HSE06 on r2SCAN geometries run on amorphous oxide with a metal composition of In:Ga:Zn = 2:2:1, metal with a share of the trapped electrons at interstitial H (charge -1; with two electrons trapped on metals) (remark: such values missed their lab check, which had only other elements; a learned potential made the glass; some sites may ionize in a larger cell; some sites aren't minima in HSE06; some sites include a lasting rearrangement of the glass; most sites are probably less stable than at charge +1) finished: site-averaged magnitude of C_Q for ¹¹⁵In (40 sites with In in that position) = 282 MHz, magnitude of the ¹¹⁵In NQCC C_Q, lowest of 40 In-occupied sites = 112 MHz, upper end of the range of ¹¹⁵In C_Q magnitudes at 40 indium sites = 496 MHz, 1σ variation over 40 In sites in the unsigned ¹¹⁵In NMR quadrupolar coupling C_Q = 89 MHz, mean abs(C_Q) of ¹¹⁵In bonded to 4 O (19 sites) = 286 MHz
ωB97M-V/C-PCM//B3LYP-D4 run on the aqueous oxidation of the Ge-Ge bond of GeH(GeH3)(OH)-GeH3 (a cluster model of germanium) by peracetic acid with HF, 3 further explicit waters, etchant at 1 mol/L, its parts already together, multistep oxidation (remark: this method missed its lab check) finished: ΔG(separated reactants → reactant complex) at 25 °C = 29.7 kJ mol⁻¹, Gibbs energy of the addition intermediate at 25 °C measured from the isolated reactants = 26.6 kJ mol⁻¹, relative Gibbs energy of the post-reaction complex (25 °C, separated reactants as zero) = -357.8 kJ mol⁻¹
DFT-r2SCAN run on amorphous oxide of Ga and Zn in the atomic ratio 1:2, Zn atom (bonded to 4 O; 3.24 Å from the defect) at an O vacancy (charge +2; the missing O was bonded to 1 Ga and 2 Zn; nearest metals Zn at 1.7 Å, Ga at 2.6 Å, Zn at 3.1 Å, Zn at 3.2 Å and Ga at 3.3 Å) (remark: not checked against measurements; a learned potential made the glass; without the cell's charged background, about 0.2 eV higher per unit of positive charge; with the core hole its sign may differ) finished: initial-state ΔBE(Zn 1s) vs. the Zn mean in the defect-free film = -0.64 eV, Zn 1s binding energy shift in the initial-state approximation, relative to the same atom without the defect = -0.23 eV
LC-ωPBE-D3(BJ)/SMD//B3LYP-D4 run on Si–C bond scission in Si(OH)₃-CH₃, a molecular model of low-k organosilicate glass, via acidic hydrolysis with H₃O⁺ in water, 4 further explicit waters, etchant at 1 mol/L, dissociative path (remark: this method missed its lab check; in ωB97M-V/SMD it lies below a neighboring minimum, so is no barrier from that side; probably too high, as the hydronium must stay beside the bond) finished: G_rel of the 2nd TS (H transfer, 25 °C, reference: reactants at infinite separation) = 130.2 kJ mol⁻¹